DFT results

Calculations on gallium mononitride (space group P63mc, No. 186) (wurtzite structure, in compression along [2-1-10], other stresses relaxed) with DFT-r2SCAN (remark: past the first instability in r2SCAN) yield a separation of the gallium–nitrogen neighbours most extended by the load at 26.8% applied compressive strain of 1.902 angstrom and a separation of the gallium–nitrogen neighbours most extended by the load at 27.4% applied compressive strain of 1.908 angstrom.